- alpha-aluminum oxide (space group R-3c), (Y_Al–O_i) defect complex, charge +1, spin 1/2, about C1 symmetry, nucleus: O with 1 O at 1.32 Å, 2 Al at 1.90 to 2.09 Å and 1 Y at 2.44 Å, 1.32 Å from the atom with the most spin: r2SCAN on HSE06 geometries (remark: in a test radical the isotropic part was over 25% off the all-electron value) isotropic hyperfine parameter a for ¹⁷O -34.6 MHz, A_dip(¹⁷O) (A∥ = A_iso + 2A_dip) -50.1 MHz
- monoclinic HfO2 (space group P21/c), Sn on Hf's site next to Sn on Hf's site, charge +1, spin 1/2, about C1 symmetry, nucleus: O with 2 Sn at 2.05 to 2.10 Å and 1 Hf at 2.10 Å, 2.7 Å from the atom with the most spin: hybrid DFT (HSE06) isotropic hyperfine parameter a for ¹⁷O -5.16 MHz, A_dip(¹⁷O) (A∥ = A_iso + 2A_dip) -7.70 MHz, local spin population from Voronoi analysis 0.041 electrons, spin-up minus spin-down s occupation in the atom's PAW sphere 0.001 electrons, l = 1 component of the spin population in the atom's PAW sphere 0.038 electrons